Al3ScO6 (R3, no. 146), neutral Sc_Al (site 1 of 3), 40-atom cell, from the pure elements by optB86b-vdW (remark: doubtful: it includes the strain energy of another functional's geometry) => defect formation enthalpy ΔHf -0.6 eV
Tl2KCsO2 (P-1, no. 2), neutral V_K, 36-atom cell, from the pure elements by DFT (PBEsol) => defect formation enthalpy ΔHf 2.3 eV
Ge4SnSiN8 (R3m), neutral Si-on-Ge antisite (6-fold site), 28-atom cell, from the pure elements by MACE-MPA-0 (machine-learned potential) => defect formation enthalpy ΔHf -2.1 eV
Al7CuCa2 (P4mm, no. 99), neutral V_Ca (next to 16 Al), 40-atom cell, from the pure elements by PET-MAD-S 1.6 (machine-learned potential) => defect formation enthalpy ΔHf 2.7 eV
HfZr2TiO8 (Cmm2), neutral O vacancy (site 4 of 4), 24-atom cell, from the pure elements by DFT (PBE) => defect formation enthalpy ΔHf 6.4 eV
Al2PSb (P-4m2), neutral Sb vacancy, 32-atom cell, from the pure elements by PW91 (remark: doubtful: it includes the strain energy of another functional's geometry) => defect formation enthalpy ΔHf 2.4 eV
W2ZnCdO8 (P2, no. 3), neutral V_O (site 2 of 4), 24-atom cell, from the pure elements by DFT (PBEsol) => defect formation enthalpy ΔHf 4.9 eV
ZnCdMg2O4 (P4mm, no. 99), neutral Mg_Cd, 32-atom cell, from the pure elements by DFT (PBE) => defect formation enthalpy ΔHf -3.9 eV